Simulation summary

HSE06 predicts that a Eu dopant on a Si site (Eu_Si) in amorphous N57.14Si42.86 (site-averaged) (remark: this method missed its lab check in oxides; a learned potential made the glass; only 1 of 6 sites gave a value) has a vertical level above valence band (charge -1 to 0) of 0.57 eV and a vertical level below conduction band (charge -1 to 0) of 3.57 eV. HSE06 gives a Sc dopant on a La site (Sc_La) in amorphous O60La40 (site-averaged) (remark: this method missed its lab check; a learned potential made the glass; only 1 of 6 sites gave a value) a vertical level above valence band (charge 0 to +1) of -0.14 eV, a vertical level below conduction band (charge 0 to +1) of 4.77 eV, a vertical level above valence band (charge -1 to 0) of 2.89 eV and a vertical level below conduction band (charge -1 to 0) of 1.81 eV.